diffusion of the O interstitial or interstitialcy along the Σ17 (410)[001] symmetric tilt grain boundary in rock-salt TiN was studied in DFT (PBEsol) (remark: not checked against measurements), where its segregation energy from the same defect in bulk TiN (negative if bound) equals -5.78 eV.